Simulation summary

Compound; System; Functional; Remark; Aluminum 2p3/2 core-electron binding energy shift (ΔCEBE) from the same level in the substrate [eV]; Initial-state term of ΔEB(Al 2p3/2) relative to the substrate line [eV]; Final-state contribution to the Al 2p3/2 core-level shift relative to the substrate peak [eV]
clean α-Al2O3(0001); "surface Al atom (bonded to 3 O, and to F of the adsorbate; 0.5 Å above the adsorbate-free surface's top heavy atom; one of 2 alike) beside reacted WF6 (split into F4W (on Al and O) and 2 × F (on Al)), coverage 0.73 per nm²"; r2SCAN ΔSCF on r2SCAN+rVV10 geometries; "its lab check passed, but had no case like this; other products may be lower"; -0.20; -0.77; 0.57